rev-vdW-DF2//r²SCAN+rVV10 predicts that the reaction SiH4(g) → SiH3* + H* (dissociative adsorption; SiH3 goes to the Al adatom and H to the N rest atom) at an adatom and the nearest rest atom (bare Al and bare N) on clean AlN(000-1) 2x2, Al adatom model (1.00 nm² cell) (remark: r2SCAN+rVV10 missed its lab check on barriers; a lower path may exist) has an Ea (relative to the adsorbed state) of 0.13 eV, an ETS relative to separated reactants of -0.42 eV and a reverse activation barrier Ea(rev) of 2.04 eV.

rev-vdW-DF2//r²SCAN+rVV10 gives the reaction Ru(C5H5)(CO)2* + H2 → RuH(C5H5)(CO)2* + H* (with that H on an atom that held the fragment, and then RuC7H6O2 leaves to the gas) on amorphous SiO2 with 4.1 OH per nm², carrying the product of O-H* + RuCpEt(CO)2 → O-Ru(C5H5)(CO)2* + C2H6 (1.45 nm² cell) (remark: not checked against measurements; one patch of a glass that a learned potential made; the precursor's own reaction is doubtful; the slab has a lower form) an activation energy Ea referenced to the adsorbed state of 1.13 eV, an ETS relative to the separated reactants of 1.04 eV, a reaction energy with the products still adsorbed, referenced to the separated reactants of -0.54 eV, a net reaction energy with reactants and products at infinite separation of 0.29 eV and a desorption energy E_des of the gas-phase product of 0.83 eV.

rev-vdW-DF2//r²SCAN+rVV10 gives the reaction O-H* + SiH3(NiPr2) → O-SiH3* + HNiPr2 (first ligand exchange) on hydroxylated (0001) surface of α-Al₂O₃ with a bridging OH density of 15.3 nm⁻² (1.37 nm² cell) (remark: r2SCAN+rVV10 missed its lab check on barriers) an Ea (relative to the adsorbed state) of 0.94 eV, an ETS relative to separated reactants of 0.37 eV, a barrier for the back reaction of the adsorbed products of 1.42 eV and an overall barrier height, largest energy difference between any state and a later, higher one, counting desorption of 0.94 eV.

HSE06-D3(BJ)//r²SCAN+rVV10 predicts that the reaction [C4H9O3P]H* + HfCl4 → [C4H9O3P]HfCl3* + HCl at a full inhibitor layer of butylphosphonic acid (bound by BuPO3H2 + OH* → PC4H10O3* + H2O; 3.4 per nm²) on amorphous MoO3 with 4.1 OH per nm² (a model of molybdenum's native oxide) (1.46 nm² cell) (remark: not checked against measurements; a structure isn't fully relaxed; from a constrained structure, not a true saddle; one patch of a glass that a learned potential made) has an activation energy Ea referenced to the adsorbed state of 0.36 eV.